DFT (PBEsol) gives triclinic GaAlZn2Ag2Se6 (P1, triclinic) (remark: doubtful: the gap is so narrow that the bands may be inverted) a CBM effective mass of 0.07 mₑ.
DD-RSH-CAM predicts that CaWO4 (P2/c) (-0.8% biaxial strain in the (100) plane) has a calculated band-gap energy of 6.48 eV.
DFT (r2SCAN) predicts that Ag2HgGeS2Se2 (Fmm2) (remark: doubtful: the gap is so narrow that the bands may be inverted) has a hole effective mass mh* harmonically averaged over directions of 0.141 mₑ.
PET-OMAD-S (machine-learned potential) gives trigonal InVNbC (P-3m1, trigonal) a cell volume per atom of 14.3 Å^3/atom.
DFT (r2SCAN) gives monoclinic ZrHfBa2P4 (P2/m, monoclinic) a cell volume per atom of 24.8 Å^3/atom.
DFT (PBEsol) predicts that tetragonal Ge4S3Se (I4/mmm, tetragonal) has a cell volume per atom of 19.6 Å^3/atom.
PET-OMat-S (machine-learned potential) predicts that rhombohedral Zn2Cd3S3Se2 (R3m, rhombohedral) has a Voigt–Reuss–Hill shear modulus of 20.82 GPa, a Hill-averaged Young's modulus of 55.30 GPa, a stiffness matrix element C11 of 85.96 GPa, a stiffness matrix element C12 of 38.93 GPa, a stiffness matrix element C13 of 34.05 GPa and a stiffness matrix element C33 of 96.58 GPa.
DFT (PBEsol) gives tetragonal AuCsS2 (P4/mbm, tetragonal) a cell volume per atom of 28.4 Å^3/atom.